DFT results

compound, system, functional, remark, result
a-In-Zn-O (cation ratio In:Zn = 5:1), "O atom (bonded to 3 In; to 4 In without the defect; 2.71 Å from the defect) at an O vacancy (charge 0; the missing O was bonded to 2 In and 1 Zn; nearest metals Zn at 1.7 Å, In at 2.1 Å, In at 2.5 Å, Zn at 2.7 Å and In at 3.0 Å)", r2SCAN meta-GGA, such values missed their lab check; a learned potential made the glass; it may ionize in a larger cell, quadrupole coupling C_Q of ¹⁷O 3.73 MHz; field-gradient asymmetry η 0.69
"amorphous multicomponent oxide with In, Ga and Zn cations in a mole ratio of 2:1:3", "O atom (bonded to 1 In, 1 Ga and 2 Zn; 3.21 Å from the defect) at interstitial H (charge +1; as a hydroxyl; nearest metals Zn at 2.4 Å, Zn at 2.5 Å, In at 2.5 Å, Ga at 2.7 Å and In at 2.7 Å)", HSE06 on r2SCAN geometries, such values missed their lab check; a learned potential made the glass; includes a lasting rearrangement of the glass, quadrupole coupling C_Q of ¹⁷O 1.67 MHz
"amorphous multicomponent oxide with In, Ga and Zn cations in a mole ratio of 1:1:2", "O atom (bonded to 2 In, 1 Ga and 1 Zn; 3.97 Å from the defect) at interstitial H (charge +1; as a hydroxyl; nearest metals Zn at 2.3 Å, Zn at 2.4 Å, Ga at 2.8 Å, Zn at 3.1 Å and Ga at 3.2 Å)", LAK on r2SCAN geometries, such values missed their lab check; a learned potential made the glass, quadrupole coupling C_Q of ¹⁷O -1.94 MHz
a-In-Zn-O (cation ratio In:Zn = 1:3), "O atom (bonded to 2 In and 2 Zn; to 1 In and 2 Zn without the defect; 3.76 Å from the defect) at an O vacancy (charge 0; the missing O was bonded to 4 Zn; nearest metals Zn at 1.2 Å, Zn at 1.5 Å, Zn at 2.6 Å, Zn at 3.0 Å and Zn at 3.0 Å)", r2SCAN meta-GGA, such values missed their lab check; a learned potential made the glass; it may ionize in a larger cell; includes a lasting rearrangement of the glass, quadrupole coupling C_Q of ¹⁷O -0.94 MHz; field-gradient asymmetry η 0.46
amorphous In-Ga-Zn oxide (In:Ga:Zn = 1:2:1), "O atom (bonded to 1 In, 1 Ga and 1 Zn at 1.79 to 2.14 Å), defect-free, quenched sample 6", LAK on r2SCAN geometries, such values missed their lab check; a learned potential made the glass, quadrupole coupling C_Q of ¹⁷O 5.56 MHz
amorphous In-Ga-Zn oxide (In:Ga:Zn = 5:1:3), "O atom (bonded to 4 In and 1 Zn; 3.61 Å from the defect) at interstitial H (charge -1; as a hydroxyl; nearest metals Ga at 2.3 Å, Zn at 2.4 Å, In at 2.7 Å, Zn at 2.8 Å and In at 2.9 Å)", LAK on r2SCAN geometries, "such values missed their lab check; a learned potential made the glass; it may ionize in a larger cell; metals trap two of the electrons, and in HSE06 such forms are almost never as stable as charge +1; includes a lasting rearrangement of the glass", quadrupole coupling C_Q of ¹⁷O -1.50 MHz
a-In-Ga-O (cation ratio In:Ga = 2:1), "O atom (bonded to 2 In and 2 Ga; 2.70 Å from the defect) at an O vacancy holding one H (charge -1; as H on metal; the missing O was bonded to 1 In and 2 Ga; nearest metals In at 1.5 Å, Ga at 2.1 Å, Ga at 2.1 Å, In at 3.2 Å and Ga at 3.4 Å)", r2SCAN meta-GGA, "such values missed their lab check; a learned potential made the glass; the structure isn't a minimum in HSE06; it may ionize in a larger cell; metals trap two of the electrons, and in HSE06 such forms are almost never as stable as charge +1", quadrupole coupling C_Q of ¹⁷O 1.60 MHz; field-gradient asymmetry η 0.79
a-In-Zn-O (cation ratio In:Zn = 1:5), "O atom (bonded to 3 In and 1 Zn; 2.77 Å from the defect) at interstitial H (charge -1; as H on metal; nearest metals Zn at 1.6 Å, In at 1.9 Å, Zn at 2.2 Å, Zn at 3.1 Å and In at 3.2 Å)", r2SCAN meta-GGA, such values missed their lab check; a learned potential made the glass; usually not the lowest form at this charge; includes a lasting rearrangement of the glass, quadrupole coupling C_Q of ¹⁷O -2.42 MHz; field-gradient asymmetry η 0.81
"amorphous multicomponent oxide with In, Ga and Zn cations in a mole ratio of 3:2:1", "O atom (bonded to 3 In and 1 Zn; 3.17 Å from the defect) at interstitial H (charge +1; as a hydroxyl; nearest metals Ga at 2.4 Å, Zn at 2.4 Å, Zn at 2.6 Å, In at 2.6 Å and In at 2.7 Å)", HSE06 on r2SCAN geometries, such values missed their lab check; a learned potential made the glass, quadrupole coupling C_Q of ¹⁷O -3.45 MHz
"amorphous multicomponent oxide with In, Ga and Zn cations in a mole ratio of 2:3:1", "O atom (bonded to 2 In and 1 Ga; 3.60 Å from the defect) at an O vacancy holding two H (charge 0; as two H on metals; the missing O was bonded to 2 In and 1 Ga; nearest metals Ga at 1.8 Å, In at 2.1 Å, In at 2.5 Å, Ga at 3.0 Å and Zn at 3.0 Å)", HSE06 on r2SCAN geometries, such values missed their lab check; a learned potential made the glass, quadrupole coupling C_Q of ¹⁷O 5.41 MHz
a-In-Zn-O (cation ratio In:Zn = 2:1), "O atom (bonded to 3 In; 3.76 Å from the defect) at an O vacancy (charge +2; the missing O was bonded to 3 In; nearest metals In at 2.4 Å, In at 2.5 Å, Zn at 2.8 Å, In at 3.2 Å and In at 3.4 Å)", HSE06 on r2SCAN geometries, such values missed their lab check; a learned potential made the glass, quadrupole coupling C_Q of ¹⁷O 4.58 MHz
"amorphous multicomponent oxide with In, Ga and Zn cations in a mole ratio of 10:1:1", "O atom (bonded to 1 In, 1 Ga and 1 Zn at 1.82 to 2.07 Å), defect-free, melt-quenched sample 7", LAK on r2SCAN geometries, such values missed their lab check; a learned potential made the glass, quadrupole coupling C_Q of ¹⁷O 4.12 MHz
amorphous In-Ga-Zn oxide (In:Ga:Zn = 1:3:6), "O atom (bonded to 2 Ga and 1 Zn; 2.73 Å from the defect) at an O vacancy holding one H (charge +1; as H on metal; the missing O was bonded to 2 Ga and 1 Zn; nearest metals Ga at 1.8 Å, Ga at 1.8 Å, Zn at 2.6 Å, Zn at 3.2 Å and Ga at 3.4 Å)", r2SCAN meta-GGA, such values missed their lab check; a learned potential made the glass, quadrupole coupling C_Q of ¹⁷O 4.94 MHz; field-gradient asymmetry η 0.27
a-Ga-Zn-O (cation ratio Ga:Zn = 5:1), "O atom (bonded to 2 Ga and 1 Zn; 3.53 Å from the defect) at an O vacancy (charge +2; the missing O was bonded to 3 Ga; nearest metals Ga at 1.8 Å, Ga at 1.9 Å, Ga at 2.6 Å, Ga at 3.2 Å and Ga at 3.3 Å)", LAK on r2SCAN geometries, such values missed their lab check; a learned potential made the glass; includes a lasting rearrangement of the glass, quadrupole coupling C_Q of ¹⁷O 5.69 MHz
"amorphous multicomponent oxide with In, Ga and Zn cations in a mole ratio of 3:1:1", "O atom (bonded to 3 In and 1 Zn; 2.37 Å from the defect) at an O vacancy with one H 3.4 Å away (charge -1; as H on metal; the missing O was bonded to 2 In, 1 Ga and 1 Zn; the metals nearest to the vacant site are In at 1.9 Å, In at 1.9 Å, In at 2.5 Å, Zn at 2.5 Å and Ga at 3.3 Å)", HSE06 on r2SCAN geometries, "such values missed their lab check; a learned potential made the glass; metals trap two of the electrons, and in HSE06 such forms are almost never as stable as charge +1", quadrupole coupling C_Q of ¹⁷O 2.49 MHz
"amorphous multicomponent oxide with In, Ga and Zn cations in a mole ratio of 1:4:1", "O atom (bonded to 2 Ga and 1 Zn; 3.31 Å from the defect) at an O vacancy holding two H (charge +2; as one H on metal and a hydroxyl; the missing O was bonded to 2 Ga and 1 Zn; nearest metals Ga at 1.9 Å, Ga at 2.2 Å, Zn at 2.6 Å, Ga at 3.0 Å and Ga at 3.6 Å)", r2SCAN meta-GGA, such values missed their lab check; a learned potential made the glass, quadrupole coupling C_Q of ¹⁷O 3.38 MHz; field-gradient asymmetry η 0.40
a-Ga-Zn-O (cation ratio Ga:Zn = 1:5), "O atom (bonded to 1 Ga and 3 Zn; 2.68 Å from the defect) at interstitial H (charge -1; as a hydroxyl; nearest metals Ga at 2.4 Å, Zn at 2.6 Å, Zn at 2.7 Å, Zn at 2.8 Å and Zn at 2.8 Å)", LAK on r2SCAN geometries, "such values missed their lab check; a learned potential made the glass; metals trap two of the electrons, and in HSE06 such forms are almost never as stable as charge +1; includes a lasting rearrangement of the glass", quadrupole coupling C_Q of ¹⁷O 1.47 MHz
a-In-Ga-O (cation ratio In:Ga = 1:5), "O atom (neighbours Ga at 1.84 Å (which has 4 O), Ga at 1.86 Å (5 O), Ga at 1.93 Å (4 O); 2.46 Å from the defect) at an O vacancy with two H 3.9 and 4.1 Å away (charge 0; as two H on metals; the missing O was bonded to 3 Ga; the metals nearest to the vacant site are Ga at 2.1 Å, Ga at 2.1 Å, Ga at 2.8 Å, Ga at 2.9 Å and Ga at 2.9 Å)", LAK on r2SCAN geometries, such values missed their lab check; a learned potential made the glass; includes a lasting rearrangement of the glass, quadrupole coupling C_Q of ¹⁷O 4.65 MHz; field-gradient asymmetry η 0.34
a-Ga-Zn-O (cation ratio Ga:Zn = 1:1), "O atom (bonded to 4 Zn; 2.62 Å from the defect) at interstitial H (charge -1; as H on metal; nearest metals Zn at 1.7 Å, Zn at 1.8 Å, Zn at 2.3 Å, Zn at 2.4 Å and Zn at 2.7 Å)", LAK on r2SCAN geometries, such values missed their lab check; a learned potential made the glass; usually not the lowest form at this charge; includes a lasting rearrangement of the glass, quadrupole coupling C_Q of ¹⁷O -1.18 MHz
a-Ga-Zn-O (cation ratio Ga:Zn = 1:2), "O atom (bonded to 3 Zn; 3.16 Å from the defect) at an O vacancy (charge 0; the missing O was bonded to 1 Ga and 3 Zn; nearest metals Zn at 1.5 Å, Ga at 1.7 Å, Zn at 2.2 Å, Zn at 2.2 Å and Zn at 3.3 Å)", HSE06 on r2SCAN geometries, such values missed their lab check; a learned potential made the glass, quadrupole coupling C_Q of ¹⁷O 5.33 MHz
a-In-Ga-O (cation ratio In:Ga = 1:1), "O atom (bonded to 2 In and 1 Ga at 1.83 to 2.14 Å), defect-free, melt-quenched sample 6", r2SCAN with semicore states, such values missed their lab check; a learned potential made the glass, quadrupole coupling C_Q of ¹⁷O 4.24 MHz
a-In-Ga-O (cation ratio In:Ga = 1:2), "O atom (bonded to 2 In and 1 Ga; 2.67 Å from the defect) at an O vacancy (charge +2; the missing O was bonded to 2 In and 2 Ga; nearest metals Ga at 2.3 Å, In at 2.4 Å, Ga at 2.4 Å, In at 2.4 Å and Ga at 3.3 Å)", LAK on r2SCAN geometries, such values missed their lab check; a learned potential made the glass, quadrupole coupling C_Q of ¹⁷O 4.06 MHz
a-InGaZnO4 obtained at a quenching rate of 270 K ps⁻¹, "O atom (bonded to 1 In and 2 Ga; 2.81 Å from the defect) at an O vacancy with one H 2.3 Å away (charge -1; as H on metal; the missing O was bonded to 2 In and 2 Zn; the metals nearest to the vacant site are Zn at 1.6 Å, In at 1.8 Å, Zn at 1.9 Å, In at 2.3 Å and Ga at 3.4 Å)", r2SCAN meta-GGA, "such values missed their lab check; a learned potential made the glass; it may ionize in a larger cell; metals trap two of the electrons, and in HSE06 such forms are almost never as stable as charge +1", quadrupole coupling C_Q of ¹⁷O 4.08 MHz; field-gradient asymmetry η 0.26
a-In-Zn-O (cation ratio In:Zn = 1:2), "O atom (bonded to 2 In and 2 Zn; 2.86 Å from the defect) at an O vacancy holding two H (charge 0; as two H on metals; the missing O was bonded to 1 In and 3 Zn; nearest metals Zn at 1.9 Å, Zn at 2.0 Å, In at 2.1 Å, Zn at 2.7 Å and Zn at 2.9 Å)", HSE06 on r2SCAN geometries, such values missed their lab check; a learned potential made the glass, quadrupole coupling C_Q of ¹⁷O 2.09 MHz